Computed values

compound & symmetry & case & theory & remark & result \\
\hline
Y₂SSe₂ & C2/m, No. 12 & - & DFT-HSE06 & - & mean separation ⟨d⟩ between sulfur and its 4 closest neighbors 2.752 Å \\
ilmenite-type magnesium titanate & - & Cu_Ti, 12.5% Cu substitution & AK13 & - & net magnetic moment of the simulation cell (spin only) 1 μ_B; largest local spin magnetic moment μ_spin 0.449 μ_B \\
Pt₂NiSi₄ & R3̄m, No. 166 & neutral Pt_Si (9-fold site), 28-atom host supercell & DFT-PBEsol & - & DOS within ~0.4 eV of E_F 0.354 states/eV per atom \\
WSeTe & Pmmn, No. 59 & As_Se, site fraction 1/8 & r2SCAN+rVV10 & - & substitutional energy 1.4 eV \\
Ta₂TiSiC₄ & P3m1, No. 156 & Bi_Ta (site 1 of 2), site fraction 1/8 & DFT-HSE06 & - & DOS within ~0.4 eV of E_F 0.236 states/eV per atom \\
Sr2IrAuC & P4/mmm & K substituting for Sr, 1 in 12 & DFT-r2SCAN & - & substitutional energy 1.7 eV \\
ZrSn₄S₂Se₈ & Cm, No. 8 & two-dimensional (2D) nanosheet, 1-layer & r2SCAN+D3(BJ) & - & theoretical lowest direct bandgap 1.038 eV \\
MgZn₅Se₂Te₄ & P3m1, No. 156 & neutral Se_Te (site 4 of 4), 36-atom host supercell & DFT-r2SCAN & - & mean outward displacement of first-shell atoms from the defect site -0.134 Å; maximum displacement of a host atom from its unrelaxed position 0.141 Å \\
ordered Hf₁.₅Ti₁.₅CN₂ & P3m1, No. 156 & Mo_Hf (site 2 of 3), site fraction 1/12 & TM & doubtful: it includes the strain energy of another functional's geometry & substitutional energy 2.7 eV \\
Ta₄W₃ & R3̄m, No. 166 & Sc_Ta (next to 5 Ta and 3 W), site fraction 1/16 & r2SCAN+SOC & - & substitutional energy 1.0 eV \\
CoIn₆ & P4/mmm, No. 123 & Mg_In (site 2 of 3), site fraction 1/24 & DFT-PBEsol & - & DOS within ~0.4 eV of E_F 0.598 states/eV per atom \\
(110)-oriented Mg₂AuAg surface & Fm3̄m, No. 225 & 11.5-Å-thick slab & DFT-r2SCAN & - & ⟨d_NN⟩ 2.800 Å; slab thickness between the outermost nuclei 9.388 Å; shortest interatomic distance 2.733 Å \\
HfZr₂SeSTe₄ & Cm, No. 8 & - & r2SCAN+D3(BJ) & - & DOS within ~0.4 eV of E_F 0.205 states/eV per atom; ΔE_mix vs. Cm HfZr₂Se₂Te₄ and Cm HfZr₂S₂Te₄ 1.209 meV per atom \\
(112̄0)-oriented Na₂LiCoH₆ surface & P3̄m1, No. 164 & 10.0-Å-thick slab & r2SCAN+rVV10 & - & theoretical lowest direct bandgap 1.865 eV \\
Na₂CdBr₂Cl₂ & Cmmm, No. 65 & - & DFT (LDA) & - & V/N 24 A^3/atom \\
Zr₄Ag & I4/mmm, No. 139 & Cd_Ag, site fraction 1/5 & DFT-HSE06 & - & substitutional energy -0.1 eV \\
ordered Na₀.₂₅Li₀.₇₅BeSb & I4mm, No. 107 & - & DFT-PBEsol & - & formation energy -0.2 eV/atom \\
(100)-oriented BaVAs₂O₈ surface & C2/m, No. 12 & 8.2-Å-thick slab & DFT-HSE06 & - & electron affinity χ 5.5 eV \\
ordered Cd₀.₇₅Zn₀.₂₅S₀.₅Te₀.₅ & Pmm2, No. 25 & neutral Va_S (next to 4 Cd), 32-atom cell, μ_i = μ_i(pure element) & r2SCAN+rVV10 & - & E_form 3.0 eV \\
Ca₂Rh₄InSb₃ & P4̄m2, No. 115 & neutral Va_Sb (5-fold site), 30-atom host supercell & r2SCAN+SOC & - & DOS within ~0.4 eV of E_F 0.550 states/eV per atom \\
TaMoC₂ & P4/mmm, No. 123 & - & DFT (LDA) & - & V/N 10 A^3/atom \\
(100)-oriented La₆AgGa surface & I4/mmm, No. 139 & 13.3-Å-thick slab & DFT-HSE06 & - & DOS within ~0.2 eV of E_F 0.819 states/eV per atom \\
wurtz-stannite Cu₂MnSiSe₄ & - & Pd_Cu, site fraction 1/8 & DFT-HSE06 & - & cell length a 7.934 Å; lattice constant b 6.875 Å; unit cell dimension c 6.529 Å; mean dopant–neighbour distance over the 4 closest atoms 2.588 Å; ΔV/V (per-atom volumes) 0.296 % \\
Zn2ScAs2 & P-3m1 & - & DFT-HSE06 & - & theoretical bandgap 0.0 eV \\
(100)-oriented ordered InP₀.₄As₀.₆ surface & C2, No. 5 & 9.5-Å-thick slab & DFT-PBEsol & - & ionization potential (IP) 4.7 eV \\
(0001)-oriented IrZnIn₂ surface & P6₃/mmc, No. 194 & 8.6-Å-thick slab & HSE12 & - & theoretical bandgap 0.0 eV \\
FeGa5 & I4/mcm & Mn substituting for Fe, 1 in 8 & PET-OMat-S (machine-learned potential) & - & substitutional energy 0.2 eV \\
Pd5CuAs & P4/mmm & Al substituting for As, 1 in 4 & SevenNet-l3i5 (machine-learned potential) & - & substitutional energy -0.5 eV \\
(010)-oriented In₂ZrF₆ surface & C2/m, No. 12 & 15.5-Å-thick slab & DFT-HSE06 & - & theoretical bandgap 4.0 eV \\
MgIrGe & P4/nmm, No. 129 & - & MACE-MPA-0 (machine-learned potential) & - & VRH shear modulus G 50.11 GPa; Young's modulus (Voigt–Reuss–Hill average) 131.0 GPa; C11 196.5 GPa; C12 75.92 GPa; C13 68.86 GPa; C33 198.9 GPa \\
(001)-oriented wolframite-type magnesium tungstate surface & P2/c, No. 13 & 4.9-Å-thick slab & LAK & doubtful: it includes the strain energy of another functional's geometry & specific surface energy 1.0 J/m2 \\
GeSeTe & P3m1 & sheet, 4 layers & HSE06+D3(BJ) & - & theoretical bandgap 0.0 eV \\